With r2SCAN, we obtain for BaAu4In2Ga in R-3m, no. 166 a number of 5p electrons per indium atom in filled states of 2.3, an occupied In 5p band center relative to the Fermi level of -3.25 eV, a number of 4s electrons per gallium atom in filled states of 1.4, an occupied Ga 4s band center relative to the Fermi level of -6.47 eV, a number of 4p electrons per gallium atom in filled states of 2.3 and an occupied Ga 4p band center relative to the Fermi level of -4.40 eV.